DFT results

V_N near the interfaces of SiO2 on polar-terminated Al0.25Ga0.75N (5.9 Å into the Al0.25Ga0.75N from interface 2 (N-face (000-1) Al0.25Ga0.75N against SiO2), site bonded to 2 Al + 2 Ga) was studied in TASK (remark: one site in one model; the same calculation in HSE06 missed its lab check), where its defect transition level (+1/0) above EV of Al0.25Ga0.75N equals 2.83 eV and its defect transition level (0/-1) above EV of Al0.25Ga0.75N equals 3.11 eV.